Simulation summary

At the QSGW level, NaMg2GaTe4 (space group Pmn21, orthorhombic) shows a theoretical band gap of 3.91 eV. According to r2SCAN+rVV10, the (001) face of Ba5Zn3O (space group P4/mmm, tetragonal) has a surface energy σ of 0.30 J m-2. According to r²SCAN, Zr2Mn3Ge (space group R-3m, rhombohedral) has a formation energy of -0.34 eV per atom. At the r²SCAN level, NbSi (space group Cmcm, orthorhombic) shows a formation energy of -0.61 eV per atom. According to HSE, MoFeGe (space group F-43m) has a theoretical minimum direct band gap of 1.31 eV and a bandgap calculated with spin–orbit coupling (SOC) of 0.53 eV. According to r²SCAN, Ta2FeCo3Al2 (space group Pn-3m, cubic) has a G of 122 GPa and an elastic modulus of 305 GPa. According to HSEsol, Cu16Cd8ThSi7Te32 (space group P-42m, tetragonal) has a theoretical band gap of 1.29 eV. According to HSEsol, ScZrIr2 (space group P4/mmm, tetragonal) has a mean atomic volume of 16.7 A^3/atom.